Computed values

Calculations on a substrate-free layer, 1.29 nm thick, parallel to the (100) plane of NiAl (nickel monoaluminide) (Pm-3m) (9 atomic layers, both faces Al-terminated, with 6.1 N atoms/nm² adsorbed in an ordered layer on the top face, 300 K, current along [011]) with PBEsol on rescaled r2SCAN geometries (remark: not checked against measurements) yield a ballistic Landauer conductance per width of 14.5 G₀/nm, an area-normalized ballistic conductance of 0.870 ×10¹⁵ S/m², a Sharvin conductance per unit area relative to the bulk value of 0.843, a σ/σ_bulk (same constant τ) of 0.723 and a fraction of the adsorbate-free film's ballistic conductance along the same lattice direction of 0.896.
With DFT-r2SCAN, we obtain for a substrate-free layer, 0.76 nm thick, parallel to the (10-10) plane of TaN (tantalum nitride) (P-6m2) (6 atomic layers, unlike faces with the top one Ta-terminated, 300 K, current along [0001]) (remark: not checked against measurements) a ballistic Landauer conductance per width of 4.10 G₀/nm, an area-normalized ballistic conductance of 0.416 ×10¹⁵ S/m², a Sharvin conductance per unit area relative to the bulk value of 17.6 and a σ/σ_bulk (same constant τ) of 20.4.
Calculations on a substrate-free layer, 1.22 nm thick, parallel to the (11-20) plane of Ru (ruthenium) (P63/mmc) (9 atomic layers, 300 K, current along [1-100]) with DFT-r2SCAN (remark: not checked against measurements; magnetic here, unlike the bulk, perhaps spuriously; functionals differ widely on its moments) yield a conductance per unit width in the ballistic limit (Fermi energy shifted by -0.2 eV) of 9.81 G₀/nm, a conductance per unit width in the ballistic limit (Fermi energy shifted by -0.1 eV) of 10.5 G₀/nm, a conductance per unit width in the ballistic limit (Fermi energy shifted by +0.1 eV) of 12.5 G₀/nm and a conductance per unit width in the ballistic limit (Fermi energy shifted by +0.2 eV) of 12.7 G₀/nm.
With DFT-r2SCAN, we obtain for a substrate-free layer, 0.84 nm thick, parallel to the (001) plane of NiSi (nickel monosilicide) (Pnma) (12 atomic layers, both faces Si-terminated and cut 0.59 Å above the next Ni layer, with 5.9 O atoms/nm² adsorbed in an ordered layer on the top face, 300 K, current along [100]) (remark: not checked against measurements) a conductance per unit width in the ballistic limit (Fermi energy shifted by -0.2 eV) of 4.13 G₀/nm, a conductance per unit width in the ballistic limit (Fermi energy shifted by -0.1 eV) of 4.47 G₀/nm, a conductance per unit width in the ballistic limit (Fermi energy shifted by +0.1 eV) of 5.02 G₀/nm and a conductance per unit width in the ballistic limit (Fermi energy shifted by +0.2 eV) of 5.26 G₀/nm.
With r2SCAN on rescaled PBEsol geometries, we obtain for a free-standing 0.45 nm thick (111) film of Pt (Fm-3m) (2 atomic layers, 300 K, current along [1-21]) (remark: not checked against measurements) a conductance per unit width in the ballistic limit (Fermi energy shifted by -0.2 eV) of 11.2 G₀/nm, a conductance per unit width in the ballistic limit (Fermi energy shifted by -0.1 eV) of 11.7 G₀/nm, a conductance per unit width in the ballistic limit (Fermi energy shifted by +0.1 eV) of 11.5 G₀/nm and a conductance per unit width in the ballistic limit (Fermi energy shifted by +0.2 eV) of 9.25 G₀/nm.
Calculations on a substrate-free layer, 1.71 nm thick, parallel to the (001) plane of TaP (tantalum phosphide) (I41md) (12 atomic layers, unlike faces with the top one Ta-terminated, 300 K, current along the less conductive in-plane <100> axis) with DFT-r2SCAN (remark: not checked against measurements; magnetic here, unlike the bulk, perhaps spuriously; functionals differ widely on its moments) yield a conductance per unit width in the ballistic limit (Fermi energy shifted by -0.2 eV) of 8.67 G₀/nm, a conductance per unit width in the ballistic limit (Fermi energy shifted by -0.1 eV) of 7.61 G₀/nm, a conductance per unit width in the ballistic limit (Fermi energy shifted by +0.1 eV) of 4.91 G₀/nm and a conductance per unit width in the ballistic limit (Fermi energy shifted by +0.2 eV) of 3.93 G₀/nm.
With PBEsol on rescaled r2SCAN geometries, we obtain for a substrate-free layer, 0.63 nm thick, parallel to the (110) plane of RuAl (ruthenium aluminide) (Pm-3m) (3 atomic layers, with 7.9 Cl atoms/nm² adsorbed in an ordered layer on the top face, 300 K, current along [1-10]) (remark: not checked against measurements; functionals differ widely on its moments; the adsorbed atoms are so close that they probably repel and overlap) a conductance per unit width in the ballistic limit (Fermi energy shifted by -0.2 eV) of 5.52 G₀/nm, a conductance per unit width in the ballistic limit (Fermi energy shifted by -0.1 eV) of 4.65 G₀/nm, a conductance per unit width in the ballistic limit (Fermi energy shifted by +0.1 eV) of 3.68 G₀/nm and a conductance per unit width in the ballistic limit (Fermi energy shifted by +0.2 eV) of 3.32 G₀/nm.
Calculations on a free-standing 0.66 nm thick (100) film of CoSi (P213) (12 atomic layers, both faces Co/Si-terminated and cut 0.87 Å above the next Co/Si layer, with 5.2 F atoms/nm² adsorbed in an ordered layer on the top face, 300 K, current along the less conductive in-plane <100> axis) with RPBE on rescaled r2SCAN geometries (remark: not checked against measurements; functionals differ widely on its moments) yield a ballistic Landauer conductance per width of 1.86 G₀/nm, an area-normalized ballistic conductance of 0.216 ×10¹⁵ S/m², a Sharvin conductance per unit area relative to the bulk value of 2.86, a σ/σ_bulk (same constant τ) of 2.66 and a G↑/(G↑ + G↓) in the ballistic limit (↑ = majority spin) of 87 %.
Calculations on a substrate-free layer, 1.02 nm thick, parallel to the (100) plane of Al3Sc (scandium trialuminide) (Pm-3m) (5 atomic layers, both faces Al-terminated, with 6 Cl atoms/nm² adsorbed in an ordered layer on the top face, 300 K, current along [011]) with DFT-r2SCAN (remark: not checked against measurements) yield a conductance per unit width in the ballistic limit (Fermi energy shifted by -0.2 eV) of 6.27 G₀/nm, a conductance per unit width in the ballistic limit (Fermi energy shifted by -0.1 eV) of 5.48 G₀/nm, a conductance per unit width in the ballistic limit (Fermi energy shifted by +0.1 eV) of 6.35 G₀/nm and a conductance per unit width in the ballistic limit (Fermi energy shifted by +0.2 eV) of 6.66 G₀/nm.
With DFT-r2SCAN, we obtain for a free-standing 1.84 nm thick (110) film of CuAl2 (I4/mcm) (17 atomic layers, both faces Al-terminated and cut 1.35 Å above the next Al layer, with 4.9 H atoms/nm² adsorbed in an ordered layer on the top face, 300 K, current along [1-1-1]) (remark: not checked against measurements) a ballistic Landauer conductance per width of 14.7 G₀/nm, an area-normalized ballistic conductance of 0.619 ×10¹⁵ S/m², a Sharvin conductance per unit area relative to the bulk value of 0.648, a σ/σ_bulk (same constant τ) of 0.463 and a fraction of the adsorbate-free film's ballistic conductance along the same lattice direction of 0.821.
With DFT-r2SCAN, we obtain for a substrate-free layer, 1.24 nm thick, parallel to the (100) plane of CoSi2 (cobalt disilicide) (Fm-3m) (9 atomic layers, both faces Si-terminated, with 7.1 Cl atoms/nm² adsorbed in an ordered layer on the top face, 300 K, current along [011]) (remark: not checked against measurements) a conductance per unit width in the ballistic limit (Fermi energy shifted by -0.2 eV) of 12.9 G₀/nm, a conductance per unit width in the ballistic limit (Fermi energy shifted by -0.1 eV) of 12.4 G₀/nm, a conductance per unit width in the ballistic limit (Fermi energy shifted by +0.1 eV) of 12.3 G₀/nm and a conductance per unit width in the ballistic limit (Fermi energy shifted by +0.2 eV) of 11.1 G₀/nm.
With PBEsol + non-self-consistent spin-orbit coupling on rescaled r2SCAN geometries, we obtain for a substrate-free layer, 0.4 nm thick, parallel to the (010) plane of Ru2Si (Pnma) (2 atomic layers, 300 K, current along [100]) (remark: not checked against measurements; very sensitive to the Fermi level) a ballistic Landauer conductance per width of 2.74 G₀/nm, an area-normalized ballistic conductance of 0.532 ×10¹⁵ S/m², a Sharvin conductance per unit area relative to the bulk value of 1.08 and a σ/σ_bulk (same constant τ) of 1.04.
Calculations on a substrate-free layer, 1.74 nm thick, parallel to the (110) plane of Ag (silver) (Fm-3m) (12 atomic layers, 300 K, current along [001]) with PBEsol on rescaled r2SCAN geometries (remark: not checked against measurements) yield a conductance per unit width in the ballistic limit (Fermi energy shifted by -0.2 eV) of 16.9 G₀/nm, a conductance per unit width in the ballistic limit (Fermi energy shifted by -0.1 eV) of 17.1 G₀/nm, a conductance per unit width in the ballistic limit (Fermi energy shifted by +0.1 eV) of 17.3 G₀/nm and a conductance per unit width in the ballistic limit (Fermi energy shifted by +0.2 eV) of 17.2 G₀/nm.
Calculations on a substrate-free layer, 3.1 nm thick, parallel to the (100) plane of Au (gold) (Fm-3m) (15 atomic layers, 300 K, current along [011]) with PBEsol on rescaled r2SCAN geometries (remark: not checked against measurements) yield a conductance per unit width in the ballistic limit (Fermi energy shifted by -0.2 eV) of 34.5 G₀/nm, a conductance per unit width in the ballistic limit (Fermi energy shifted by -0.1 eV) of 34.5 G₀/nm, a conductance per unit width in the ballistic limit (Fermi energy shifted by +0.1 eV) of 35.4 G₀/nm and a conductance per unit width in the ballistic limit (Fermi energy shifted by +0.2 eV) of 36.2 G₀/nm.
Calculations on a free-standing 0.76 nm thick (100) film of Rh (Fm-3m) (4 atomic layers, with 6.9 N atoms/nm² adsorbed in an ordered layer on the top face, 300 K, current along [001]) with DFT-r2SCAN (remark: not checked against measurements) yield a ballistic Landauer conductance per width of 13.3 G₀/nm, an area-normalized ballistic conductance of 1.36 ×10¹⁵ S/m², a Sharvin conductance per unit area relative to the bulk value of 0.571 and a σ/σ_bulk (same constant τ) of 0.339.
With PBEsol on rescaled r2SCAN geometries, we obtain for a substrate-free layer, 3.01 nm thick, parallel to the (100) plane of W (tungsten) (Im-3m) (19 atomic layers, 300 K, current along [011]) (remark: not checked against measurements) a conductance per unit width in the ballistic limit (Fermi energy shifted by -0.2 eV) of 25.6 G₀/nm, a conductance per unit width in the ballistic limit (Fermi energy shifted by -0.1 eV) of 26.7 G₀/nm, a conductance per unit width in the ballistic limit (Fermi energy shifted by +0.1 eV) of 28.1 G₀/nm and a conductance per unit width in the ballistic limit (Fermi energy shifted by +0.2 eV) of 28.3 G₀/nm.
Calculations on a substrate-free layer, 4.05 nm thick, parallel to the (110) plane of Cu (copper) (Fm-3m) (32 atomic layers, 300 K, current along [001]) with PBEsol on rescaled r2SCAN geometries (remark: not checked against measurements) yield a conductance per unit width in the ballistic limit (Fermi energy shifted by -0.2 eV) of 49.4 G₀/nm, a conductance per unit width in the ballistic limit (Fermi energy shifted by -0.1 eV) of 50.0 G₀/nm, a conductance per unit width in the ballistic limit (Fermi energy shifted by +0.1 eV) of 50.7 G₀/nm and a conductance per unit width in the ballistic limit (Fermi energy shifted by +0.2 eV) of 50.5 G₀/nm.
With r2SCAN on rescaled PBEsol geometries, we obtain for a free-standing 0.79 nm thick (0001) film of Co (P63/mmc) (4 atomic layers, 300 K, current along [1-100]) (remark: not checked against measurements; a lower magnetic state may have been missed) a conductance per unit width in the ballistic limit (Fermi energy shifted by -0.2 eV) of 10.5 G₀/nm, a conductance per unit width in the ballistic limit (Fermi energy shifted by -0.1 eV) of 10.5 G₀/nm, a conductance per unit width in the ballistic limit (Fermi energy shifted by +0.1 eV) of 10.3 G₀/nm and a conductance per unit width in the ballistic limit (Fermi energy shifted by +0.2 eV) of 10.7 G₀/nm.
Calculations on a substrate-free layer, 1.09 nm thick, parallel to the (110) plane of Ir (iridium) (Fm-3m) (8 atomic layers, with 9.5 F atoms/nm² adsorbed in an ordered layer on the top face, 300 K, current along [001]) with PBEsol on rescaled r2SCAN geometries (remark: not checked against measurements; functionals differ widely on its moments) yield a conductance per unit width in the ballistic limit (Fermi energy shifted by -0.2 eV) of 11.7 G₀/nm, a conductance per unit width in the ballistic limit (Fermi energy shifted by -0.1 eV) of 11.0 G₀/nm, a conductance per unit width in the ballistic limit (Fermi energy shifted by +0.1 eV) of 11.8 G₀/nm and a conductance per unit width in the ballistic limit (Fermi energy shifted by +0.2 eV) of 11.1 G₀/nm.
With DFT-r2SCAN, we obtain for a substrate-free layer, 1.22 nm thick, parallel to the (100) plane of PtAl (P213) (10 atomic layers, both faces Al/Pt-terminated and cut 0.92 Å above the next Al/Pt layer, 300 K, current along the more conductive in-plane <100> axis) (remark: not checked against measurements) a conductance per unit width in the ballistic limit (Fermi energy shifted by -0.2 eV) of 4.76 G₀/nm, a conductance per unit width in the ballistic limit (Fermi energy shifted by -0.1 eV) of 4.91 G₀/nm, a conductance per unit width in the ballistic limit (Fermi energy shifted by +0.1 eV) of 5.23 G₀/nm and a conductance per unit width in the ballistic limit (Fermi energy shifted by +0.2 eV) of 5.63 G₀/nm.
Calculations on a free-standing 0.45 nm thick (110) film of Mo (Im-3m) (2 atomic layers, 300 K, current along [1-1-1]) with RPBE on rescaled r2SCAN geometries (remark: not checked against measurements) yield a ballistic Landauer conductance per width of 10.2 G₀/nm, an area-normalized ballistic conductance of 1.76 ×10¹⁵ S/m², a Sharvin conductance per unit area relative to the bulk value of 1.44 and a σ/σ_bulk (same constant τ) of 1.15.
Calculations on a substrate-free layer, 0.8 nm thick, parallel to the (0001) plane of MoP (molybdenum phosphide) (P-6m2) (5 atomic layers, both faces Mo-terminated, with 5.5 N atoms/nm² adsorbed in an ordered layer on the top face, 300 K, current along [11-20]) with PBEsol + non-self-consistent spin-orbit coupling on rescaled r2SCAN geometries (remark: not checked against measurements) yield a ballistic Landauer conductance per width of 4.37 G₀/nm, an area-normalized ballistic conductance of 0.429 ×10¹⁵ S/m², a Sharvin conductance per unit area relative to the bulk value of 0.684 and a σ/σ_bulk (same constant τ) of 0.251.
Calculations on a substrate-free layer, 0.71 nm thick, parallel to the (10-10) plane of Os (osmium) (P63/mmc) (6 atomic layers, both faces Os-terminated and cut 0.79 Å above the next layer, 300 K, current along [0001]) with PBEsol + non-self-consistent spin-orbit coupling on rescaled r2SCAN geometries (remark: not checked against measurements; functionals differ widely on its moments) yield a ballistic Landauer conductance per width of 10.8 G₀/nm, an area-normalized ballistic conductance of 1.18 ×10¹⁵ S/m², a Sharvin conductance per unit area relative to the bulk value of 0.850 and a σ/σ_bulk (same constant τ) of 0.367.
Calculations on a free-standing 0.62 nm thick (111) film of NiSi2 (Fm-3m) (6 atomic layers, both faces Si-terminated and cut 0.78 Å above the next Ni layer, with 8 H atoms/nm² adsorbed in an ordered layer on the top face, 300 K, current along [1-21]) with DFT-r2SCAN (remark: not checked against measurements; magnetic here, unlike the bulk, perhaps spuriously) yield a ballistic Landauer conductance per width of 4.27 G₀/nm, an area-normalized ballistic conductance of 0.533 ×10¹⁵ S/m², a Sharvin conductance per unit area relative to the bulk value of 0.932, a σ/σ_bulk (same constant τ) of 0.906 and a G↑/(G↑ + G↓) in the ballistic limit (↑ = majority spin) of 38 %.